Formula	Symmetry	Case	Functional	Remark	Extrinsic diffusion activation energy (fixed vacancy concentration) [eV]
Ta2C	P-3m1	Au migration by the vacancy mechanism, on Ta's site, paired with a vacancy of Ta	r2SCAN meta-GGA	this method missed its lab check	2.32
molybdenum hemicarbide	Pbcn, orthorhombic	vacancy-assisted Ti migration, replacing molybdenum, paired with a molybdenum vacancy, with a < c < b	RPBE on r2SCAN geometries	the same calculation in r2SCAN missed its lab check	2.59
Ni2Al3	P-3m1	Be migration by the vacancy mechanism, on Ni's site, paired with a vacancy of Ni	RPBE on r2SCAN geometries	the same calculation in r2SCAN missed its lab check; the whole cell distorts, so it may depend on the cell's size; an upper bound	2.29
molybdenum monocarbide	P-6m2, hexagonal	vacancy-assisted K migration, replacing molybdenum, with a molybdenum-site vacancy as its partner	r2SCAN meta-GGA	this method missed its lab check	1.45
niobium(IV) carbide	Fm-3m, cubic	vacancy-assisted Y migration, replacing niobium, with a niobium-site vacancy as its partner	r2SCAN meta-GGA	this method missed its lab check	4.84
Ta2N	P-31m	Be migration by the vacancy mechanism, on Ta's site, paired with a vacancy of Ta	PBEsol on r2SCAN geometries	the same calculation in r2SCAN missed its lab check	2.93
TiAlN2	I41/amd	Ir migration by the vacancy mechanism, an ordered alloy, on N's site, paired with a vacancy of N	optB86b-vdW on r2SCAN geometries	the same calculation in r2SCAN missed its lab check	2.39
dipalladium silicide	P-62m, hexagonal	vacancy-assisted Ir migration, replacing palladium, with a palladium-site vacancy as its partner	optB86b-vdW on r2SCAN geometries	the same calculation in r2SCAN missed its lab check	1.24
titanium silicocarbide	P6_3/mmc, hexagonal	vacancy-assisted Zr migration, replacing silicon, with a silicon-site vacancy as its partner	optB86b-vdW on r2SCAN geometries	the same calculation in r2SCAN missed its lab check	1.07
Al3Ru2	I4/mmm, tetragonal	vacancy-assisted Ti migration, replacing ruthenium, with a ruthenium-site vacancy as its partner	PBEsol on r2SCAN geometries	the same calculation in r2SCAN missed its lab check; a structure wasn't relaxed in its final electronic state; an upper bound	3.10
tantalum monocarbide	Fm-3m, cubic	vacancy-assisted Ca migration, replacing tantalum, with a tantalum-site vacancy as its partner	PBEsol on r2SCAN geometries	the same calculation in r2SCAN missed its lab check; a saddle isn't fully relaxed	5.85
titanium monosilicide	Pnma, orthorhombic	vacancy-assisted Ag migration, Si-site substitution plus Si vacancy, b < c < a cell convention	PBEsol on r2SCAN geometries	the same calculation in r2SCAN missed its lab check; an upper bound	2.86
nickel monosilicide	Pnma, orthorhombic	vacancy-assisted Bi migration, Si-site species + V_Si pair, cell setting with b < a < c	optB86b-vdW on r2SCAN geometries	the same calculation in r2SCAN missed its lab check	0.80
AlIr	Pm-3m, cubic	vacancy-assisted Ti migration, replacing iridium, with an iridium-site vacancy as its partner	r2SCAN meta-GGA	this method missed its lab check; the ideal crystal is unstable in this method; an upper bound	5.08
NbSi2	P6222	La migration by the vacancy mechanism, on Si's site, paired with a vacancy of Si	r2SCAN meta-GGA	this method missed its lab check	-0.28
NbAl3	I4/mmm	K migration by the vacancy mechanism, on Al's site, paired with a vacancy of Al	r2SCAN meta-GGA	this method missed its lab check; an upper bound	1.44